First-principles data

According to r2SCAN+U, the ytterbium neptunium oxide Yb2NpO6 (P4_2/mnm, tetragonal) has an energy separation between the spin-up and spin-down valence band maxima of 0.31 eV and an opposite-spin conduction band edge above the CBM of 1.60 eV.
According to r2SCAN, the barium zinc americium oxide BaZnAm2O5 (I4/mcm, tetragonal) has an energy separation between the spin-up and spin-down valence band maxima of 1.97 eV and an opposite-spin conduction band edge above the CBM of 2.40 eV.
At the r2SCAN+rVV10 level, Eu2SiSe4 (P2_1/m, monoclinic) shows an energy separation between the spin-up and spin-down valence band maxima of 1.89 eV and an opposite-spin conduction band edge above the CBM of 0.46 eV.
According to r2SCAN+rVV10, Cs2Ce2PaSe6 (C2/m) has an energy separation between the spin-up and spin-down valence band maxima of 0.21 eV and an opposite-spin conduction band edge above the CBM of 0.15 eV.
At the r2SCAN+U+rVV10 level, CrRb2BrCl3 (Aea2, orthorhombic) shows an energy separation between the spin-up and spin-down valence band maxima of 2.34 eV and an opposite-spin conduction band edge above the CBM of 1.88 eV.
According to r2SCAN+rVV10, the potassium scandium protactinium sulfide K2Sc2PaS6 (C2/m, monoclinic) has an energy separation between the spin-up and spin-down valence band maxima of 2.23 eV and an opposite-spin conduction band edge above the CBM of 0.09 eV.
At the r2SCAN level, the cobalt manganese sulfide Co3MnS4 (P-43m, cubic) shows an energy separation between the spin-up and spin-down valence band maxima of 0.25 eV and an opposite-spin conduction band edge above the CBM of 1.78 eV.
According to r2SCAN+rVV10, Rb2Y2PaSe6 (C2/m) has an energy separation between the spin-up and spin-down valence band maxima of 1.73 eV and an opposite-spin conduction band edge above the CBM of 0.10 eV.
At the r2SCAN+U level, SrTiVO5 (C2/c) shows an energy separation between the spin-up and spin-down valence band maxima of 2.58 eV and an opposite-spin conduction band edge above the CBM of 0.45 eV.
At the r2SCAN level, the gadolinium lutetium sulfide GdLuS3 (Cmcm, orthorhombic) shows an energy separation between the spin-up and spin-down valence band maxima of 0.02 eV and an opposite-spin conduction band edge above the CBM of 0.18 eV.
At the r2SCAN level, SrNbSi2O7 (C2) shows an energy separation between the spin-up and spin-down valence band maxima of 3.33 eV and an opposite-spin conduction band edge above the CBM of 0.49 eV.
According to r2SCAN+U, CmTiO3 (Pnma, orthorhombic) has an energy separation between the spin-up and spin-down valence band maxima of 2.11 eV and an opposite-spin conduction band edge above the CBM of 0.54 eV.
At the r2SCAN+U level, rubidium manganate (Pnma, orthorhombic) shows an energy separation between the spin-up and spin-down valence band maxima of 1.57 eV and an opposite-spin conduction band edge above the CBM of 0.90 eV.
According to r2SCAN+rVV10, C10H13CuN3O7 (P-1, triclinic) has an energy separation between the spin-up and spin-down valence band maxima of 0.12 eV and an opposite-spin conduction band edge above the CBM of 0.89 eV.
According to r2SCAN+U, CeP5O14 (P1) has an energy separation between the spin-up and spin-down valence band maxima of 2.81 eV and an opposite-spin conduction band edge above the CBM of 0.87 eV.
According to r2SCAN+U, the rubidium lithium vanadium chloride Rb2LiVCl6 (C2/m, monoclinic) has an energy separation between the spin-up and spin-down valence band maxima of 0.81 eV and an opposite-spin conduction band edge above the CBM of 1.20 eV.